DFT results

Compound & Space group & Method & Result \\
\hline
orthorhombic As$_{4}$Ca$_{2}$Cs$_{3}$RbSr$_{2}$ & Fmm2 & DFT-HSE06 & theoretical E$_{g}$ 1.78 eV \\
IrPt4 & I4/m & OFR2 & N(E) within ~0.4 eV of E$_{F}$ 1.388 states/eV per atom \\
rhombohedral Al$_{4}$Ir$_{2}$Ti & R$\bar{3}$m & r2SCAN+rVV10+SOC & enthalpy of formation -0.86 eV/atom \\
trigonal BCTa$_{2}$ & P$\bar{3}$m1 & DFT-PBEsol & enthalpy of formation -0.18 eV/atom \\